Relaxed structures from a DFT study of these cases:
- an O vacancy with added N near the interface of monoclinic HfO2(001) on amorphous SiO2
- an O vacancy near the interface of monoclinic HfO2(001) on amorphous SiO2

They can include metastable forms and reference structures, such as a clean host or a free molecule. Learned potentials proposed many of the starting structures, and made any amorphous part.

A periodic cell (Hf50NO177Si39, charge +2, net moment 1 μB), relaxed in r2SCAN:
267
Lattice="11.4649 0 0 0.1224 11.5557 0 0 0 26.6217" pbc="T T T"
O 0.52 4.059 0.013
O 2.878 8.622 0.038
O 10.469 1.815 0.056
O 7.927 8.851 0.095
O 3.429 11.294 0.069
O 1.202 6.691 0.208
O 6.068 4.146 0.265
O 2.748 2.27 0.468
O 9.634 5.255 0.548
O 0.579 9.267 0.469
O 7.442 0.252 0.577
Hf 5.668 11.4 0.614
O 5.488 6.994 0.683
Hf 3.576 6.762 0.839
Hf 9.977 9.006 0.931
Hf 0.751 2.221 1.178
Hf 7.69 4.502 1.181
Hf 4.659 3.175 1.338
Hf 9.099 0.799 1.36
Hf 2.376 10.074 1.503
Hf 0.108 5.562 1.555
Hf 6.803 8.002 1.645
O 1.154 0.298 1.745
O 3.561 4.911 1.72
O 8.26 2.7 1.771
O 5.802 9.729 1.846
O 10.608 7.344 1.979
O 5.429 1.446 2.335
O 7.715 6.163 2.434
O 10.09 10.694 2.361
O 0.873 3.756 2.515
O 3.247 8.332 2.524
O 10.776 1.744 2.713
O 8.585 8.672 2.694
O 6.25 4.032 2.789
O 3.794 10.953 2.773
O 1.595 6.25 2.853
O 3.485 2.846 3.188
O 10.299 5.115 3.235
O 1.196 9.723 3.229
O 8.1 0.566 3.25
O 5.843 7.577 3.455
Hf 7.097 2.298 3.635
Hf 0.298 11.546 3.607
Hf 2.58 4.618 3.661
Hf 9.462 6.966 3.667
Hf 4.788 9.345 3.704
Hf 3.928 1.052 3.983
Hf 8.623 10.309 4.05
Hf 10.813 3.35 4.119
Hf 6.279 5.691 4.128
Hf 1.726 7.93 4.082
O 1.886 0.792 4.389
O 6.607 10.035 4.431
O 8.806 3.039 4.491
O 4.278 5.391 4.46
O 11.179 7.569 4.549
O 5.816 1.321 5.011
O 10.495 10.553 5.021
O 1.259 3.645 5.085
O 8.177 5.931 5.098
O 3.597 8.251 5.127
O 11.098 1.473 5.33
O 8.893 8.396 5.339
O 4.328 10.732 5.328
O 6.546 3.789 5.365
O 2.019 6.081 5.426
O 3.541 2.068 5.868
O 1.311 9.004 5.876
O 8.23 11.319 5.903
O 10.453 4.373 5.966
O 5.913 6.608 6.024
Hf 1.543 1.756 6.243
Hf 8.431 4.069 6.309
Hf 3.891 6.36 6.335
Hf 10.798 8.65 6.287
Hf 6.232 10.977 6.255
Hf 9.841 0.443 6.675
Hf 5.261 2.756 6.669
Hf 7.658 7.361 6.741
Hf 3.051 9.674 6.683
Hf 0.73 5.063 6.752
O 2.086 11.477 7.028
O 8.908 2.259 7.139
O 4.309 4.537 7.133
O 6.67 9.143 7.091
O 11.262 6.858 7.2
O 6.152 1.069 7.649
O 10.818 10.314 7.631
O 1.589 3.36 7.717
O 3.951 7.98 7.733
O 8.524 5.666 7.767
O 4.724 10.54 7.93
O 0.03 1.324 7.965
O 6.939 3.646 7.981
O 2.404 5.916 8.047
O 9.306 8.228 7.975
O 1.93 9.32 8.434
O 8.754 0.116 8.517
O 4.195 2.43 8.515
O 11.105 4.721 8.672
O 6.598 7.042 8.655
Hf 1.039 11.138 8.835
Hf 7.821 1.889 8.877
Hf 3.248 4.197 8.938
Hf 5.619 8.825 8.905
Hf 10.206 6.546 8.991
Hf 4.635 0.609 9.265
Hf 2.469 7.596 9.348
Hf 9.329 9.861 9.305
Hf 0.067 2.886 9.374
Hf 6.998 5.215 9.38
O 2.636 0.271 9.671
O 7.35 9.52 9.736
O 0.499 7.184 9.844
O 9.535 2.511 9.901
O 4.978 4.919 9.86
O 11.218 10.15 10.199
O 6.504 0.858 10.262
O 1.903 3.233 10.342
O 8.868 5.44 10.436
O 4.375 7.713 10.368
O 7.227 3.332 10.538
O 5.101 10.215 10.521
O 0.38 1.01 10.564
O 9.593 7.98 10.599
O 2.682 5.633 10.726
O 2.139 8.919 10.96
O 4.214 1.681 11.059
O 8.917 10.964 11.131
O 11.132 3.853 11.442
Hf 2.24 1.181 11.537
O 6.621 6.173 11.455
Hf 9.084 3.629 11.607
Hf 4.614 5.95 11.632
Hf 0.212 8.424 11.568
Hf 7.039 10.406 11.612
Hf 6.024 2.202 11.781
Hf 3.843 9.436 11.9
Hf 10.688 11.54 11.866
Hf 1.485 4.574 11.999
Hf 8.435 6.997 12.008
O 2.994 11.116 12.333
O 10.668 6.67 12.385
O 7.557 8.683 12.419
O 4.852 3.922 12.568
O 10.91 9.821 12.722
O 9.568 1.676 12.798
O 7.136 0.652 12.858
O 2.414 2.903 12.878
O 1.414 7.582 12.949
O 7.516 3.049 13.033
O 4.059 7.626 13.005
O 5.437 10.465 13.087
O 0.671 0.665 13.156
O 8.897 5.077 13.189
N 11.256 5.807 13.28
O 2.849 5.47 13.362
O 4.722 1.585 13.578
Si 8.168 1.683 13.636
Si 3.889 3.057 13.587
Si 2.679 7.048 13.738
Si 5.03 0.033 14.227
Si 9.855 5.611 14.385
O 1.624 9.913 14.389
Si 0.882 11.377 14.532
O 9.075 7.027 14.676
O 3.72 3.409 15.112
O 3.924 11.062 15.078
O 10.851 11.089 15.131
O 8.167 1.708 15.252
O 2.515 7.548 15.279
O 6.15 0.241 15.354
O 1.592 0.572 15.726
Si 1.72 8.912 15.68
O 10.263 4.892 15.77
O 9.119 9.257 16.048
Si 8.706 7.707 16.145
Si 6.858 1.398 16.22
O 0.182 8.72 16.156
Si 10.562 9.949 16.252
Si 2.962 11.269 16.348
O 5.934 2.736 16.374
Si 4.546 3.589 16.492
O 7.151 7.625 16.512
O 4.735 5.186 16.614
O 2.506 9.776 16.814
Si 10.487 5.564 17.287
O 9.491 6.844 17.267
O 0.533 6.108 17.439
O 3.565 0.494 17.538
O 4.834 7.693 17.578
O 7.214 0.811 17.67
O 3.573 3.099 17.675
O 10.63 10.663 17.672
Si 6.344 8.255 17.789
O 6.588 9.841 17.767
Si 4.428 6.146 17.889
O 2.916 6.067 18.392
Si 3.184 1.758 18.489
O 10.212 4.559 18.529
Si 7.144 11.077 18.665
O 1.616 1.679 18.849
Si 1.4 6.347 18.805
O 5.401 5.554 19.035
O 6.855 7.706 19.237
Si 10.211 10.774 19.224
O 8.594 10.796 19.334
O 1.251 7.834 19.39
O 10.798 0.55 19.774
O 4.114 1.713 19.787
O 6.012 11.293 19.789
O 0.83 5.325 19.92
Si 10.956 4.418 20.01
Si 6.37 6.374 20.031
O 10.813 9.512 20.032
Si 0.588 1.506 20.105
O 11.393 2.933 20.388
O 7.633 5.463 20.399
Si 0.807 8.946 20.462
O 1.951 10.111 20.465
Si 4.979 0.706 20.706
O 9.99 4.888 21.212
O 1.434 0.959 21.382
O 5.507 6.693 21.375
O 6.062 1.601 21.501
O 4.002 11.433 21.595
Si 8.467 5.001 21.706
Si 2.395 11.141 21.659
O 5.306 4.082 21.898
O 0.675 8.401 21.988
O 7.844 3.573 22.231
Si 6.35 2.928 22.365
Si 5.064 5.584 22.473
O 8.345 6.171 22.837
O 3.557 5.712 22.983
O 1.888 10.458 23.06
Si 0.826 9.235 23.372
O 5.982 5.737 23.803
O 6.054 2.431 23.888
O 10.862 9.785 23.882
Si 7.338 6.539 24.066
O 10.12 0.655 24.275
O 1.654 4.738 24.31
O 7.032 8.097 24.302
O 11.255 2.943 24.37
O 8.325 10.299 24.421
O 3.512 1.369 24.546
Si 3.197 5.143 24.467
O 1.32 8.264 24.564
O 10.619 5.428 24.745
Si 9.846 10.699 24.732
Si 4.777 2.389 24.853
O 4.073 3.832 24.87
Si 0.302 4.334 25.023
Si 11.076 1.57 25.155
Si 7.274 9.388 25.26
O 8.051 5.965 25.426
O 1.102 1.016 25.638
O 3.477 6.203 25.605
O 5.956 10.215 25.656
Si 9.635 6.158 25.79
Si 2.733 1.053 25.936
O 10.099 7.67 25.989
Si 1.378 8.164 26.164
O 5.179 1.805 26.336
O 9.984 10.721 26.358

A periodic cell (Hf50NO177Si39, charge +1), relaxed in r2SCAN:
267
Lattice="11.4649 0 0 0.1224 11.5557 0 0 0 26.6217" pbc="T T T"
O 0.515 4.062 0.02
O 2.866 8.627 0.038
O 10.465 1.816 0.066
O 7.917 8.846 0.098
O 3.426 11.3 0.074
O 1.191 6.693 0.21
O 6.069 4.152 0.276
O 2.741 2.277 0.471
O 9.619 5.257 0.542
O 0.567 9.269 0.475
O 7.435 0.254 0.578
Hf 5.661 11.404 0.629
O 5.473 7.006 0.68
Hf 3.563 6.765 0.848
Hf 9.966 9.006 0.942
Hf 0.744 2.222 1.192
Hf 7.688 4.498 1.201
Hf 9.089 0.798 1.374
Hf 4.656 3.179 1.351
Hf 2.367 10.076 1.511
Hf 0.095 5.564 1.565
O 1.149 0.302 1.749
O 3.557 4.914 1.723
Hf 6.79 8 1.655
O 8.255 2.697 1.781
O 5.798 9.734 1.854
O 10.592 7.342 1.98
O 5.417 1.442 2.334
O 7.701 6.163 2.44
O 10.078 10.692 2.364
O 0.86 3.756 2.522
O 3.236 8.331 2.522
O 10.766 1.741 2.721
O 8.573 8.67 2.701
O 6.24 4.025 2.8
O 3.784 10.951 2.779
O 1.586 6.247 2.853
O 3.475 2.848 3.191
O 10.284 5.113 3.235
O 1.184 9.724 3.225
O 8.086 0.563 3.255
O 5.826 7.574 3.455
Hf 0.288 11.547 3.622
Hf 7.086 2.296 3.657
Hf 2.565 4.618 3.676
Hf 9.448 6.966 3.683
Hf 4.778 9.347 3.717
Hf 3.913 1.054 3.999
Hf 10.797 3.35 4.136
Hf 6.266 5.69 4.145
Hf 1.714 7.931 4.088
Hf 8.609 10.308 4.066
O 1.873 0.79 4.395
O 6.595 10.027 4.443
O 8.791 3.039 4.499
O 4.265 5.384 4.468
O 11.166 7.569 4.547
O 5.802 1.325 5.014
O 10.481 10.558 5.023
O 1.245 3.648 5.087
O 8.164 5.934 5.103
O 3.584 8.256 5.126
O 11.086 1.475 5.339
O 8.883 8.397 5.348
O 4.321 10.737 5.333
O 6.534 3.792 5.379
O 2.007 6.083 5.429
O 3.526 2.07 5.873
O 1.294 9.013 5.859
O 8.214 11.319 5.906
O 10.436 4.369 5.972
O 5.897 6.613 6.026
Hf 1.526 1.755 6.266
Hf 8.412 4.069 6.335
Hf 10.787 8.647 6.301
Hf 6.218 10.975 6.277
Hf 3.876 6.352 6.355
Hf 9.827 0.442 6.695
Hf 5.241 2.762 6.693
Hf 3.034 9.675 6.688
Hf 0.714 5.063 6.767
Hf 7.642 7.361 6.762
O 2.079 11.48 7.032
O 8.887 2.255 7.142
O 4.296 4.539 7.148
O 6.66 9.147 7.109
O 11.24 6.856 7.194
O 10.797 10.307 7.631
O 6.127 1.065 7.652
O 1.571 3.357 7.714
O 3.935 7.978 7.734
O 8.504 5.667 7.772
O 4.706 10.534 7.943
O 0.017 1.308 7.972
O 6.922 3.644 7.999
O 9.286 8.224 7.987
O 2.385 5.909 8.05
O 1.895 9.311 8.392
O 8.726 0.107 8.52
O 4.179 2.434 8.528
O 11.097 4.728 8.672
O 6.572 7.04 8.658
Hf 7.804 1.891 8.899
Hf 5.595 8.824 8.932
Hf 1.027 11.126 8.854
Hf 3.215 4.197 8.982
Hf 10.193 6.549 9.014
Hf 4.616 0.61 9.284
Hf 2.45 7.6 9.349
Hf 9.303 9.856 9.324
Hf 0.054 2.891 9.395
Hf 6.97 5.223 9.418
O 2.62 0.277 9.677
O 0.485 7.22 9.815
O 7.326 9.504 9.764
O 9.512 2.498 9.892
O 4.949 4.922 9.882
O 11.18 10.157 10.2
O 6.484 0.865 10.267
O 1.893 3.219 10.333
O 8.855 5.436 10.43
O 4.347 7.713 10.375
O 5.077 10.211 10.545
O 0.365 0.999 10.57
O 7.214 3.332 10.554
O 9.587 7.973 10.609
O 2.634 5.653 10.751
O 2.115 8.995 10.875
O 4.198 1.691 11.068
O 8.891 10.961 11.147
O 11.119 3.795 11.395
Hf 2.214 1.218 11.542
O 6.619 6.169 11.472
Hf 9.085 3.633 11.622
Hf 0.205 8.416 11.587
Hf 4.588 5.959 11.665
Hf 7.027 10.365 11.654
Hf 6.012 2.203 11.794
Hf 3.778 9.443 11.903
Hf 10.668 11.541 11.871
Hf 8.491 6.959 12.048
Hf 1.392 4.646 12.085
O 10.771 6.622 12.321
O 2.972 11.147 12.344
O 7.588 8.663 12.449
O 4.845 3.923 12.576
O 10.907 9.831 12.732
O 9.548 1.673 12.807
O 7.116 0.65 12.873
O 2.382 2.945 12.891
O 1.538 7.76 12.918
O 4.119 7.664 13.029
O 7.498 3.053 13.052
O 5.415 10.467 13.101
O 0.645 0.697 13.17
O 8.951 5.071 13.159
O 2.909 5.532 13.351
N 11.441 5.752 13.369
O 4.695 1.594 13.584
Si 8.149 1.686 13.644
Si 3.864 3.071 13.584
Si 2.713 7.102 13.745
Si 5.005 0.043 14.226
Si 10.023 5.594 14.301
O 1.608 9.962 14.419
Si 0.861 11.419 14.549
O 9.149 6.998 14.605
O 3.701 3.412 15.115
O 3.9 11.08 15.085
O 10.833 11.118 15.149
O 8.151 1.703 15.263
O 2.527 7.589 15.29
O 6.118 0.251 15.364
O 1.574 0.613 15.747
O 10.29 4.868 15.739
Si 1.713 8.941 15.688
O 9.116 9.236 15.976
Si 8.736 7.672 16.059
Si 6.839 1.403 16.222
O 0.179 8.737 16.167
Si 10.538 9.946 16.234
O 5.92 2.745 16.387
Si 2.942 11.295 16.352
Si 4.533 3.601 16.485
O 7.18 7.606 16.461
O 4.717 5.199 16.595
O 2.487 9.807 16.834
Si 10.501 5.551 17.231
O 9.51 6.837 17.213
O 0.545 6.104 17.419
O 3.561 0.518 17.538
O 4.866 7.699 17.55
O 7.195 0.813 17.675
O 3.565 3.126 17.683
Si 6.389 8.234 17.746
O 10.555 10.637 17.669
O 6.627 9.823 17.759
Si 4.426 6.164 17.867
O 2.919 6.12 18.393
Si 3.178 1.781 18.485
O 10.219 4.563 18.497
Si 7.131 11.075 18.662
O 1.61 1.697 18.844
Si 1.39 6.357 18.788
O 5.387 5.55 19.014
O 6.883 7.675 19.201
Si 10.182 10.778 19.225
O 1.207 7.837 19.387
O 8.568 10.823 19.373
O 10.791 0.557 19.743
O 4.101 1.73 19.79
O 5.976 11.285 19.77
O 0.834 5.322 19.901
Si 10.95 4.425 19.978
Si 6.368 6.36 20.003
Si 0.574 1.514 20.089
O 10.79 9.53 20.05
O 11.376 2.938 20.376
O 7.615 5.431 20.38
Si 0.783 8.95 20.462
O 1.935 10.107 20.462
Si 4.963 0.708 20.695
O 9.981 4.893 21.183
O 1.412 0.959 21.369
O 5.506 6.686 21.351
O 6.055 1.595 21.492
O 3.984 11.439 21.587
Si 8.461 4.995 21.686
Si 2.376 11.144 21.65
O 5.301 4.079 21.896
O 0.66 8.404 21.991
O 7.84 3.569 22.227
Si 6.344 2.922 22.359
Si 5.063 5.586 22.459
O 8.338 6.177 22.806
O 3.558 5.717 22.98
O 1.873 10.464 23.055
Si 0.812 9.241 23.374
O 5.984 5.75 23.785
O 6.048 2.424 23.881
O 10.848 9.793 23.881
Si 7.342 6.55 24.044
O 10.112 0.661 24.284
O 1.658 4.729 24.312
O 7.033 8.106 24.291
O 11.25 2.946 24.38
O 8.314 10.307 24.429
Si 3.199 5.148 24.467
O 3.505 1.378 24.552
O 1.306 8.273 24.567
O 10.627 5.436 24.747
Si 9.836 10.704 24.74
Si 4.775 2.393 24.856
O 4.083 3.842 24.862
Si 0.304 4.336 25.031
Si 11.072 1.573 25.166
Si 7.265 9.39 25.267
O 8.056 5.971 25.396
O 1.097 1.014 25.639
O 3.469 6.209 25.605
O 5.947 10.215 25.663
Si 9.632 6.163 25.787
Si 2.727 1.059 25.943
O 10.094 7.675 25.989
Si 1.365 8.168 26.169
O 5.176 1.813 26.339
O 9.977 10.72 26.363

A periodic cell (Hf50NO177Si39, charge +1, net moment 2 μB), relaxed in r2SCAN:
267
Lattice="11.4649 0 0 0.1224 11.5557 0 0 0 26.6217" pbc="T T T"
O 0.528 4.08 0.028
O 10.47 1.845 0.077
O 2.876 8.641 0.07
O 7.927 8.859 0.107
O 3.428 11.312 0.077
O 1.182 6.722 0.2
O 6.095 4.157 0.274
O 2.754 2.287 0.487
O 0.578 9.3 0.491
O 7.437 0.264 0.597
O 9.645 5.279 0.551
Hf 5.664 11.411 0.649
O 5.468 7.007 0.722
Hf 3.556 6.778 0.895
Hf 9.981 9.022 0.954
Hf 0.757 2.237 1.196
Hf 7.711 4.508 1.198
Hf 9.103 0.803 1.376
Hf 4.682 3.189 1.355
Hf 2.387 10.095 1.53
Hf 0.12 5.582 1.568
O 3.576 4.909 1.73
Hf 6.808 8.005 1.661
O 1.165 0.314 1.758
O 8.274 2.707 1.78
O 5.821 9.736 1.866
O 10.617 7.36 1.987
O 5.446 1.455 2.344
O 7.729 6.172 2.441
O 10.105 10.702 2.379
O 0.89 3.773 2.526
O 3.266 8.351 2.549
O 10.788 1.756 2.721
O 8.596 8.681 2.704
O 6.266 4.038 2.797
O 1.637 6.274 2.834
O 3.823 10.97 2.773
O 3.513 2.859 3.21
O 10.318 5.129 3.236
O 8.116 0.574 3.264
O 1.222 9.741 3.257
O 5.867 7.59 3.477
Hf 0.189 0.007 3.627
Hf 7.115 2.308 3.654
Hf 2.598 4.628 3.677
Hf 9.475 6.978 3.684
Hf 4.808 9.357 3.726
Hf 3.947 1.062 4.004
Hf 10.833 3.362 4.131
Hf 6.295 5.698 4.145
Hf 1.749 7.939 4.108
Hf 8.641 10.316 4.069
O 1.908 0.8 4.394
O 6.627 10.046 4.439
O 8.827 3.05 4.489
O 4.296 5.403 4.461
O 11.201 7.578 4.549
O 5.839 1.326 5.018
O 10.52 10.559 5.029
O 1.283 3.647 5.089
O 8.195 5.938 5.1
O 3.622 8.257 5.146
O 11.121 1.479 5.326
O 8.915 8.4 5.346
O 4.345 10.733 5.339
O 6.57 3.793 5.37
O 2.039 6.086 5.416
O 3.566 2.058 5.888
O 1.339 8.984 5.915
O 8.254 11.314 5.914
O 10.473 4.385 5.957
O 5.931 6.604 6.037
Hf 1.565 1.75 6.261
Hf 8.452 4.07 6.32
Hf 10.819 8.646 6.306
Hf 6.253 10.977 6.274
Hf 3.906 6.368 6.357
Hf 9.871 0.442 6.684
Hf 5.289 2.756 6.69
Hf 3.08 9.666 6.723
Hf 0.753 5.066 6.759
Hf 7.674 7.362 6.755
O 2.101 11.459 7.027
O 8.937 2.257 7.127
O 4.333 4.54 7.127
O 6.688 9.139 7.089
O 11.291 6.864 7.204
O 6.184 1.064 7.65
O 10.85 10.306 7.626
O 1.623 3.363 7.707
O 8.548 5.666 7.755
O 3.974 7.969 7.754
O 0.064 1.321 7.948
O 4.753 10.535 7.926
O 6.978 3.642 7.987
O 2.417 5.927 8.044
O 9.329 8.221 7.986
O 8.797 0.116 8.518
O 4.239 2.435 8.525
O 1.987 9.319 8.514
O 11.125 4.718 8.628
O 6.633 7.044 8.666
Hf 7.875 1.898 8.894
Hf 3.285 4.208 8.948
Hf 5.635 8.819 8.921
Hf 1.058 11.134 8.853
Hf 10.215 6.531 8.996
Hf 4.677 0.607 9.272
Hf 9.357 9.862 9.313
Hf 0.114 2.901 9.365
Hf 7.047 5.217 9.404
Hf 2.466 7.568 9.426
O 2.674 0.269 9.656
O 7.374 9.522 9.727
O 5.043 4.9 9.847
O 9.594 2.499 9.879
O 0.491 7.124 9.901
O 11.236 10.136 10.183
O 6.562 0.85 10.25
O 1.965 3.207 10.315
O 8.914 5.46 10.412
O 4.394 7.734 10.381
O 0.426 1.012 10.537
O 7.295 3.323 10.548
O 5.119 10.225 10.509
O 9.636 7.969 10.63
O 2.78 5.603 10.655
O 4.279 1.639 11.062
O 2.091 8.796 11.134
O 8.947 10.944 11.133
O 11.202 3.902 11.338
Hf 2.286 1.194 11.523
O 6.652 6.139 11.475
Hf 9.152 3.651 11.622
Hf 4.67 5.908 11.627
Hf 7.05 10.423 11.603
Hf 0.101 8.28 11.678
Hf 6.096 2.186 11.793
Hf 10.729 11.55 11.819
Hf 3.848 9.439 11.898
Hf 1.544 4.588 11.993
Hf 8.462 7.04 12.082
O 3.007 11.117 12.32
O 7.514 8.706 12.408
O 4.962 3.855 12.509
O 1.373 6.838 12.627
O 11.015 9.861 12.692
O 9.618 1.676 12.784
O 2.483 2.889 12.848
O 7.19 0.647 12.865
O 10.372 7.174 13.023
O 3.964 7.655 12.993
O 0.699 0.66 13.129
O 7.577 3.053 13.06
O 9.119 5.075 13.056
O 5.447 10.473 13.075
O 3.18 5.346 13.312
O 4.748 1.568 13.585
Si 8.227 1.68 13.642
Si 3.951 3.075 13.552
N 0.142 5.017 13.648
Si 2.666 6.861 13.614
Si 5.025 0.021 14.229
Si 10.061 5.895 14.154
O 1.591 9.802 14.268
Si 0.848 11.286 14.447
O 8.661 6.832 14.649
O 10.8 11.047 15.032
O 3.815 3.429 15.078
O 2.276 7.392 15.093
O 3.922 10.994 15.06
O 8.202 1.645 15.261
O 6.137 0.216 15.369
Si 1.603 8.797 15.56
O 1.543 0.409 15.695
O 10.394 5.312 15.692
O 8.973 9.217 15.787
Si 8.473 7.683 16.017
O 11.518 8.664 15.995
Si 10.412 9.875 16.09
Si 6.887 1.353 16.224
Si 2.918 11.117 16.306
O 5.986 2.703 16.397
Si 4.59 3.54 16.484
O 6.939 7.69 16.479
O 4.775 5.127 16.7
O 2.451 9.597 16.696
Si 10.415 5.827 17.239
O 9.306 7.012 17.249
O 3.464 0.32 17.547
O 10.447 10.531 17.545
O 3.558 2.963 17.572
O 0.41 6.436 17.57
O 7.221 0.758 17.685
O 4.696 7.658 17.652
Si 6.204 8.261 17.802
O 6.44 9.849 17.811
Si 4.355 6.089 17.938
O 2.815 5.927 18.321
Si 3.133 1.658 18.413
O 10.143 4.715 18.415
Si 7.101 11.042 18.692
O 1.564 1.646 18.767
Si 1.374 6.361 18.865
Si 10.165 10.653 19.123
O 5.273 5.556 19.153
O 6.768 7.706 19.23
O 8.551 10.684 19.337
O 10.779 0.43 19.645
O 1.461 7.785 19.597
O 4.064 1.67 19.712
Si 10.855 4.424 19.878
O 0.772 5.27 19.894
O 10.846 9.401 19.895
O 6.009 11.303 19.852
Si 0.491 1.482 19.979
O 11.201 2.884 20.143
Si 6.301 6.399 20.063
O 7.569 5.484 20.399
Si 0.826 8.954 20.487
O 1.905 10.175 20.479
Si 4.927 0.732 20.698
O 9.933 4.86 21.134
O 1.325 1.028 21.311
O 5.504 6.758 21.438
O 5.98 1.668 21.482
O 3.925 11.517 21.613
Si 8.433 5.008 21.678
Si 2.313 11.237 21.652
O 5.271 4.14 21.937
O 0.619 8.489 22.029
O 7.806 3.588 22.22
Si 6.306 2.966 22.368
Si 5.055 5.64 22.522
O 8.344 6.175 22.821
O 3.554 5.777 23.039
O 1.808 10.576 23.067
Si 0.793 9.321 23.404
O 5.991 5.771 23.841
O 6.04 2.445 23.888
O 10.821 9.822 23.933
Si 7.359 6.565 24.063
O 10.1 0.697 24.305
O 1.666 4.74 24.328
O 7.062 8.126 24.297
O 11.25 2.972 24.386
Si 3.2 5.17 24.509
O 8.294 10.356 24.459
O 3.503 1.401 24.562
O 1.333 8.355 24.581
O 10.641 5.465 24.754
Si 9.814 10.748 24.772
Si 4.776 2.41 24.87
O 4.088 3.861 24.893
Si 0.309 4.358 25.041
Si 11.073 1.603 25.178
Si 7.264 9.406 25.283
O 8.075 5.995 25.419
O 1.099 1.043 25.654
O 3.464 6.22 25.656
O 5.938 10.213 25.687
Si 9.652 6.19 25.799
Si 2.732 1.074 25.954
O 10.108 7.704 25.997
Si 1.376 8.202 26.18
O 5.183 1.819 26.347
O 9.967 10.761 26.395
